formula & space group & case & functional & computed band gap [eV] & measured \\
\hline
tetragonal NaKSe & P4/nmm, tetragonal & - & PBEsol0 & 3.61 & - \\
TiReS2Se2 & - & sheet & rSCAN & 0.00 & - \\
monoclinic InScY$_{2}$N$_{4}$ & P2/m, monoclinic & -2.4% biaxial strain in the (001) plane & HSE06 & 1.73 & - \\
orthorhombic In$_{2}$Sc$_{3}$N$_{5}$ & Immm, orthorhombic & - & PBE & 0.99 & - \\
MoS$_{2}$ & - & sheet, -1.2% biaxial strain in its plane & PBEsol & 1.89 & - \\
monoclinic Pb$_{2}$TaScGe$_{2}$ & C2, monoclinic & +4.5% biaxial strain in the (100) plane, other dimensions held & LDA & 0.00 & - \\
Pb2TeS & R-3m & on the lattice of In2TeS & SCAN & 0.31 & - \\
tetragonal Al$_{2}$RuNb & I-4m2, tetragonal & - & PBE & 0.00 & - \\
tetragonal Sn$_{3}$GeO$_{8}$ & I-42m, tetragonal & - & PBE0 & 3.33 & - \\
tetragonal Cd$_{2}$SeTe & P4/mmm, tetragonal & at 1.5 GPa & MS2 & 0.00 & - \\
Mo2S3Se & - & sheet, -1% biaxial strain in its plane & HSE06@PBE & 2.29 & - \\
orthorhombic AuLiS$_{2}$ & Pnnm, orthorhombic & - & PBEsol & 0.90 & - \\
monoclinic WZrGe$_{4}$ & P2, monoclinic & +1.5% biaxial strain in the (001) plane, other dimensions held & optB88-vdW & 0.00 & - \\
orthorhombic Al$_{3}$GaPSbAs$_{2}$ & Amm2, orthorhombic & +3.6% biaxial strain in the (001) plane & LDA & 0.37 & - \\
klockmannite CuSe & P6$_{3}$/mmc, hexagonal & +1.5% biaxial strain in the (0001) plane & PBE & 0.00 & - \\
trigonal Cd$_{3}$SeTe$_{2}$ & P-3m1, trigonal & at 3 GPa & r²SCAN+rVV10 & 0.00 & - \\
hexagonal Ru$_{6}$ZrSrSi$_{4}$ & P6/mmm, hexagonal & at 8 GPa & PBE & 0.00 & - \\
rhombohedral AlTa$_{3}$ZrC$_{5}$ & R3m, rhombohedral & -2.25% uniaxial strain along [0001], other dimensions held & LDA & 0.00 & - \\
orthorhombic NbInO$_{4}$ & Cmmm, orthorhombic & +2% biaxial strain in the (001) plane & GW (G0W0 from LDA) & 3.31 & - \\
trigonal Ge$_{2}$BiAsTe$_{5}$ & P3m1, trigonal & - & LDA & 0.29 & - \\
monoclinic SnTi$_{3}$O$_{8}$ & C2/m, monoclinic & +2.4% biaxial strain in the (001) plane & LDA & 1.59 & - \\
trigonal MoWS$_{3}$Se & P3m1, trigonal & -1.6% biaxial strain in the (0001) plane & HSE06@PBE & 1.08 & - \\
orthorhombic B$_{2}$NP & Cmm2, orthorhombic & at 1 GPa & PBE+D3(BJ) & 0.36 & - \\
orthorhombic Al$_{2}$AsSb & Pmn2$_{1}$, orthorhombic & - & PBE & 0.91 & - \\
Cd2SiO4 & Pbam & - & PBEsol & 1.01 & - \\
trigonal PdPtK$_{4}$C$_{4}$ & P-3m1, trigonal & - & PBEsol & 1.10 & - \\
monoclinic PbBaN$_{2}$C$_{2}$S$_{2}$Cl$_{2}$ & Pm, monoclinic & -2.4% uniaxial strain along [010] & HSE06@PBE & 3.84 & - \\
Cd5ZnS6 & R3 & - & WC & 1.35 & - \\
monoclinic Zn$_{7}$MgO$_{8}$ & Pm, monoclinic & - & PBEsol & 0.92 & - \\
rhombohedral Zn$_{2}$Sn$_{3}$O$_{5}$ & R-3m, rhombohedral & - & r²SCAN+rVV10 & 0.00 & - \\
HfSiO4 & Cmmm & +2.4% biaxial strain in the (100) plane, other dimensions held & HSE06@PBE & 3.69 & unstrained HfSiO4 (amorphous): band gap = 6.0 eV \\
monoclinic MnRu$_{3}$O$_{8}$ & C2/m, monoclinic & -1.5% biaxial strain in the (001) plane & PBE & 0.00 & - \\